Calculated properties

When Mg4SSe3 [I-42m, #121] is calculated with vdW-DF-cx, the calculated band gap Eg is 2.99 eV.
When TaTiSi4 [P2/c, #13] (superlattice period 2 + 2) is calculated with hybrid DFT (HSE06), the volume per atom is 14.1 A^3/atom.
We ran rVV10 on NbSeSH [R3m, #160] (superlattice period 1 + 1) and found that its bulk modulus K is 56 GPa.
We ran PBEsol+SOC on CsGdS2 [R-3m, #166] and found that its maximum site-projected spin moment is 6.734 μ_B and its max. abs. orbital moment on a single atom is 0.032 μ_B.
We ran r2SCAN+SOC on Sr2LiAgIn4Sn2 [Amm2] (1 + 1 superlattice) and found that its volume per atom is 26.8 A^3/atom.
We ran DFT (r2SCAN) on Ge2AsP [Aem2, #39] (superlattice period 2 + 2) and found that its formation energy per atom is 0.09 eV per atom.
We ran DFT-PBEsol on In2SbAs [P4/mmm, #123] (superlattice period 1 + 1) and found that its volume per atom is 25.2 A^3/atom.
When Sr2AgHgBi2 [P3m1, #156] (superlattice period 2 + 2) is calculated with PET-MAD-S 1.6 (machine-learned potential), the volume per atom is 31.4 A^3/atom.